First-principles data

monoclinic HfO2 (P2_1/c), Lu(Hf)–Y(Hf) pair, charge -1, spin 1/2, about C1 symmetry, nucleus: O with 2 Hf at 2.00 to 2.09 Å and 1 Lu at 2.16 Å, 2.78 Å from the atom with the most spin by PBEsol on HSE06 geometries (remark: this charge is never the stable one) => isotropic ¹⁷O hyperfine constant A_iso -6.82 MHz, anisotropic part b of the ¹⁷O hyperfine interaction (A∥ = a_iso + 2b) -10.1 MHz, ¹⁷O quadrupolar coupling constant CQ 1.28 MHz, site spin magnetisation (Voronoi-cell integration) 0.064 electrons